Calculated properties

## Cs₂LiScBr₆ (space group Fm3̄m)
r²SCAN+rVV10 results
ρ: 4.27 g/cm³
E_compound − E_competing phases: 5 meV/atom
cohesive energy per atom: 3.65 eV atom⁻¹

## LaCuSb2 (space group P4/nmm)
r2SCAN results
ρ: 7.36 g/cm³
cohesive energy per atom: 4.05 eV atom⁻¹
DOS at EF: 0.31 per eV per atom

## CaMgSi2O6 (space group P-1)
r2SCAN results
ρ: 2.98 g/cm³
cohesive energy per atom: 6.18 eV atom⁻¹
measured: CaMgSi2O6 (diopside, C2/c): density = 3.277 g/cm³ (298 K, X-ray diffraction)

## ThCr₂Ge₂C (space group P4/mmm)
PBE results
ρ: 9.11 g/cm³
E_compound − E_competing phases: -8 meV/atom
cohesive energy per atom: 5.35 eV atom⁻¹
DOS at EF: 0.59 per eV per atom

## Ag2ZnSnS4 (space group I-4)
r2SCAN results
ρ: 4.77 g/cm³
E_compound − E_competing phases: -12 meV/atom
cohesive energy per atom: 3.28 eV atom⁻¹
measured: density = 4.822 g/cm³ (pirquitasite, calculated from X-ray cell, X-ray diffraction)

## Nb3GeN (space group Cmcm)
r2SCAN results
ρ: 8.38 g/cm³
E_compound − E_competing phases: 28 meV/atom
cohesive energy per atom: 6.43 eV atom⁻¹
DOS at EF: 0.40 per eV per atom

## D022-TiGa3 (space group I4/mmm)
r2SCAN results
ρ: 6.91 g/cm³
E_compound − E_competing phases: -35 meV/atom
cohesive energy per atom: 3.70 eV atom⁻¹
DOS at EF: 0.33 per eV per atom

## CuPt₇O₁₆ (space group P1̄)
r2SCAN results
ρ: 10.97 g/cm³
E_compound − E_competing phases: 6 meV/atom
cohesive energy per atom: 4.29 eV atom⁻¹
DOS at EF: 0.31 per eV per atom

## MoH2 (space group Fm-3m)
r²SCAN+rVV10 results
ρ: 7.72 g/cm³
cohesive energy per atom: 3.50 eV atom⁻¹
DOS at EF: 0.38 per eV per atom

## inverse perovskite LiSrH₃
r2SCAN results
ρ: 2.96 g/cm³
E_compound − E_competing phases: -23 meV/atom
cohesive energy per atom: 2.68 eV atom⁻¹
measured: density = 2.877 g/cm³ (perovskite, X-ray powder diffraction)

## Cs₂Zn₃S₄ (space group Ibam)
PBEsol results
ρ: 4.40 g/cm³
measured: density = 4.22 g/cm³ (Cs2Mn3S4 type, directly measured density)

## La₃YSb₂ (space group P4̄m2)
r²SCAN+rVV10 results
ρ: 6.44 g/cm³
E_compound − E_competing phases: 51 meV/atom
cohesive energy per atom: 4.79 eV atom⁻¹
DOS at EF: 0.83 per eV per atom

## Sr₂CoMnO₆ (space group Fm3̄m)
r²SCAN+U results
ρ: 5.63 g/cm³
E_compound − E_competing phases: 64 meV/atom
DOS at EF: 0.41 per eV per atom

## CsN₃ (space group P4/mmm)
r²SCAN+rVV10 results
ρ: 3.30 g/cm³
cohesive energy per atom: 4.02 eV atom⁻¹
measured: CsN3 (I4/mcm): density = 3.5 g/cm³ (approximate)

## Sn₁₇GeSe₃₆ (space group P3̄m1)
r²SCAN+rVV10 results
ρ: 5.80 g/cm³
E_compound − E_competing phases: 10 meV/atom
cohesive energy per atom: 3.39 eV atom⁻¹

## SrLaBiTe (space group P4/mmm)
r²SCAN+rVV10 results
ρ: 6.39 g/cm³
E_compound − E_competing phases: 41 meV/atom
cohesive energy per atom: 4.44 eV atom⁻¹

## TaSi2 (space group I4/mmm), no spin
r²SCAN+rVV10 results
ρ: 9.10 g/cm³
cohesive energy per atom: 6.40 eV atom⁻¹
DOS at EF: 0.26 per eV per atom
measured: TaSi2 (hexagonal, P6222): density = 9.14 g/cm³ (theoretical density)

## Sr2As2O7 (space group C2/m)
r2SCAN results
ρ: 4.06 g/cm³
E_compound − E_competing phases: 38 meV/atom
cohesive energy per atom: 4.90 eV atom⁻¹

## FeBrCl (space group P222₁)
r²SCAN+rVV10 results
ρ: 3.57 g/cm³
E_compound − E_competing phases: 72 meV/atom
cohesive energy per atom: 3.43 eV atom⁻¹

## Pt₂ZrIn (space group Fm3̄m)
r2SCAN results
ρ: 13.69 g/cm³
E_compound − E_competing phases: 57 meV/atom
cohesive energy per atom: 5.77 eV atom⁻¹
DOS at EF: 0.52 per eV per atom

## Li₂BaSiTe₄ (space group I4̄2m)
r2SCAN results
ρ: 4.49 g/cm³
E_compound − E_competing phases: -25 meV/atom
cohesive energy per atom: 3.43 eV atom⁻¹

## BaPt₃Al₄ (space group P4/mmm)
r2SCAN results
ρ: 8.70 g/cm³
E_compound − E_competing phases: 40 meV/atom
cohesive energy per atom: 5.16 eV atom⁻¹
DOS at EF: 0.41 per eV per atom

## fluorite-type NbH₂ (space group Fm3̄m)
r²SCAN+rVV10 results
ρ: 6.75 g/cm³
E_compound − E_competing phases: -140 meV/atom
cohesive energy per atom: 4.10 eV atom⁻¹
DOS at EF: 0.31 per eV per atom
measured: cohesive energy = 4.13 eV per atom

## ScZr₂Si₄Te₂ (space group I4/mmm)
r2SCAN results
ρ: 5.07 g/cm³
cohesive energy per atom: 5.01 eV atom⁻¹
DOS at EF: 0.234 per eV per atom